Computed values

trigonal AgPd₂Te₃ (P3̄m1, no. 164); HSE06; calculated bandgap 0.0 eV
triclinic C₁₅H₁₃NO₅S (P1̄, no. 2); HSE06; calculated bandgap 2.4 eV
orthorhombic Ba₅Si₂N₆ (P2₁2₁2₁, no. 19); HSE06; calculated bandgap 2.5 eV
monoclinic C₆H₆CuN₂O₄ (C2/c, no. 15); HSE06; calculated bandgap 3.7 eV
monoclinic CsAgCu₂S₂ (C2/m, no. 12); HSE06; calculated bandgap 2.6 eV
Ta2Te (C2/m); HSE06; calculated bandgap 0.0 eV
triclinic KNa₂MnCl₆ (P1, no. 1); r²SCAN+U+rVV10; calculated bandgap 0.7 eV
MgHfPt2Sb2 (I-42d); HSE06; calculated bandgap 0.2 eV